| Formula | Symmetry | System | Method | Remark | Result |
|---|---|---|---|---|---|
| bare Cu(100) surface | - | O atom (bonded to Mo, and to Cu of the surface) of intact adsorbed MoO2Cl2, adsorbed at an areal density of 0.99/nm² | RPBE ΔSCF on r2SCAN+rVV10 geometries | its lab check passed, but had no case like this; at best metastable, as a reacted form is lower | O 1s core-level binding energy (CLBE, Fermi-level reference, aligned to one measured peak) 530.39 eV |
| reaction Cu(P(CH3)3)(Cp)* → Cu(Cp)* + P(CH3)3* on Al/Cu-terminated η2-CuAl(001) (axes b < c < a) | - | - | rev-vdW-DF2 | this method puts whole depositions too far uphill | ΔE_r (each adsorbed species calculated separately) -0.53 eV |
| H-passivated GaN(000-1) | - | reaction GaCl3(g) + H* → GaCl2* + HCl(g) (exchange with a surface group; the molecule's Cl atom bonds to the surface group's H atom, and the rest of the molecule stays on the surface) at a surface N atom, H on 3 of every 4 surface atoms, 1.05 nm² slab cell | r2SCAN+rVV10 | - | zero-point correction to ΔE_rxn, from the separated reactants to the separated products -0.14 eV |
| NH3* + O* → NH2* + OH* step on the Si-terminated ZrSi2 (021) surface (cell axes ordered c < a < b) | - | - | harmonic transition-state theory on RPBE//rev-vdW-DF2 | - | common logarithm of the rate constant of the forward reaction in s⁻¹ per site, at 200 °C and unit coverages 7.7; common logarithm of the rate constant of the forward reaction in s⁻¹ per site, at 300 °C and unit coverages 8.5; common logarithm of the rate constant of the forward reaction in s⁻¹ per site, at 400 °C and unit coverages 9.0; log10(k_rev/s⁻¹) at 300 °C, per site at unit coverages 4.7 |
| an O vacancy near the interface of amorphous Al2O3 on monolayer MoS2 | - | 6.3 Å into the amorphous Al2O3 from interface 2, at a site bonded to 3 Al | TASK | one site in one model; one charge is only metastable; includes a wider rearrangement of the stack; not converged with the cell's size; a lower structure may be missing; the same calculation in HSE06 missed its lab check | trap level E_t(+2/0) measured from E_V of the MoS2 monolayer 3.19 eV |
| MoBr4 adsorbed on Si-terminated tetragonal MoSi2(112) precovered with 5.6 I per nm² | - | 1.24 nm² cell | optB88-vdW//rev-vdW-DF2 | the same calculation in rev-vdW-DF2 missed its lab check on clean surfaces; the surface itself rearranges; the layer rearranges into a higher form than its reference, and a lower one may exist; the search may have missed a lower arrangement of the layer | adsorption energy E_ads (negative = bound) -0.15 eV |
| low-cristobalite SiO2(101) (single-silanol coverage: 4.9 nm⁻²) | - | band of the symmetric N-C stretch of CH3 bonded to N (2 modes per cell) at the reacting site before the step O-Hf(C5H5)(NMe2)2* → O-HfH(C5H5)(NMe2)* + MeN=CH2 (earlier: HfCp(NMe2)3 binds at O-H and loses NMe2 as HNMe2), cell area 1.6 nm² | r2SCAN+rVV10 | - | mean internuclear distance r of the bonds taking part in the stretch 1.458 Å; Cartesian interatomic force constant along the bond 19.3 eV/Å²; share of the assigned vibration in the band 76 % |
| H_O in low-density a-InGaZnO4 (4.75 g/cm³) | - | averaged across sites | r2SCAN + transition-state theory | a learned potential made the glass; not checked against measurements | log10 hopping rate [s⁻¹], easiest (lowest-E_a) H hop among metals, charge +1, 100 °C -6.2; log10 hopping rate [s⁻¹], easiest (lowest-E_a) H hop among metals, charge +1, 250 °C -0.4 |
| elementary step Al(C2H5)3F* → Al(C2H5)2F* + C2H5* on the Al-terminated D0₂₃-ZrAl3(110) slab | - | - | harmonic transition-state theory on RPBE//rev-vdW-DF2 | - | log10 k_fwd (s⁻¹) at 200 °C 8.5; log10 k_fwd (s⁻¹) at 300 °C 9.3; log10 k_fwd (s⁻¹) at 400 °C 10.0; log10(k_rev/s⁻¹) at 300 °C, per site at unit coverages 7.0 |
| β-Si3N4 | No. 176 | boron–titanium complex (B(Si)–Ti(Si)), charge 0, spin 1/2, about Cs symmetry, nucleus: Ti with 4 N at 1.86 to 1.96 Å, part of the defect, 1.96 Å from the atom with the most spin | HSE06 | not checked against measurements | ⁴⁷Ti quadrupolar coupling constant 20.7 MHz; asymmetry parameter of the electric-field-gradient (EFG) tensor 0.32 |
| Cl-covered ZrN(100) at a coverage of 19.1 Cl atoms/nm², starting from the clean surface | - | 0.84 nm² surface cell | r2SCAN+rVV10 | a rebuilt layer, which a real surface needn't reach; from a provisional projection; its electronic state is in doubt; the slab may be too thin | mean ICOHP per Cl–Zr bond for added Cl coordinated to 4 Zr and lying more than 0.6 Å below at least one of them -1.73 eV; ICOBI_avg(Cl–Zr) for introduced Cl bound to 4 Zr (the highest of them more than 0.6 Å above that Cl) 0.24 |
| clean (111) facet of bixbyite-structured In2O3 | - | C atom (bonded to O and 2 C) of intact adsorbed hexafluoroacetylacetone (enol), adsorbed at an areal density of 0.56/nm² | r2SCAN ΔSCF on r2SCAN+rVV10 geometries | its lab check passed, but had no case like this | C 1s core-level binding energy (CLBE, from the surface's pre-adsorption vacuum level, aligned to one measured peak) 291.78 eV |